At the DFT (PBEsol) level, the (110) surface of zinc-blende CdTe (F-43m) (11.5 Å film) shows an electron affinity χ of 3.96 eV. Measurements on CdTe (zinc blende, F-43m) find an electron affinity of 4.3 eV.
At the DFT (PBEsol) level, the (110) surface of Pb2SSe (P4/mmm) (12.0 Å film) shows an electron affinity χ of 3.45 eV.
At the DFT (LDA) level, the (112̄0) surface of ZnBeO₂ (P3m1) (t_film = 8.9 Å) shows an electron affinity χ of 3.99 eV.
At the PBEsol+D3(BJ) level, a sheet of Sb₄Se₃S₃ (remark: doubtful) shows an electron affinity χ of 4.41 eV.
According to DFT (PBEsol), a (001) film of Ta₃N₅ (t ≈ 10 Å, outermost Ta atoms replaced with Nb) has an electron affinity χ of 3.47 eV.
According to DFT (r2SCAN), the (110) surface of BiCoTi (F4̄3m) (t_film = 10.5 Å) has an electron affinity χ of 3.93 eV.
At the DFT (PBE) level, the (112̄0) surface of AlLiPI (R3m) (t_film = 6.3 Å) (remark: doubtful: the cells may differ in a second way, such as a distortion that only some of them made, so their differences needn't come from the stated change) shows an electron affinity χ of 3.24 eV.
According to HSE03, the (110) surface of gamma-CuI (F4̄3m) (t_film = 10.5 Å) has an electron affinity χ of 2.73 eV. Measurements on CuI (F-43m) find an electron affinity of 3 eV.
According to HSE06@PBE, the (001) surface of ZrS₂ (P2₁/c) (t_film = 6.2 Å) has an electron affinity χ of 4.80 eV.
According to DFT (PBE), the (110) surface of rock-salt CaO (Fm-3m) (6.8 Å film) has an electron affinity χ of 1.47 eV. In the lab, CaO (Fm-3m) shows an electron affinity of 1 eV.
According to DFT (LDA), a sheet of SnGeS₂Se₂ (Pm) (1-layer) (remark: doubtful) has an electron affinity χ of 5.70 eV.
At the DFT (PBEsol) level, the (0001) surface of SnO2 (P3221) (8.3 Å film) shows an electron affinity χ of 5.59 eV. Measurements on SnO2 (P42/mnm) find an electron affinity of 4.8 eV.